Calculated properties

crystal, system, method, remark, additional specific resistance due to the solute [fΩ m²], resistance-area product [fΩ m²], R̄ [%], "area-normalised Landauer conductance, G/A [×10¹⁵ S/m²]"
Cl at the Σ13 (510)[001] symmetric tilt grain boundary in bcc Mo, "substituting for Mo, 3.95 solute atoms per nm²", PBEsol + Landauer transport, the same calculation in r2SCAN missed its lab check on pure metals' clean boundaries; may not be converged, 0.651, 1.21, 60.6, 0.5005
Co at the (10-11)[1-210] symmetric tilt grain boundary in hcp Ru, "substituting for Ru, 1.52 solute atoms per nm²", PBEsol + Landauer transport, the same calculation in r2SCAN missed its lab check on pure metals' clean boundaries; the functionals differ widely on the added resistance; what a magnetic solute adds depends strongly on the functional; the functionals differ on the solute's moment; may not be converged; its magnetic state is unsure, 0.020, 0.304, 32.9, 1.084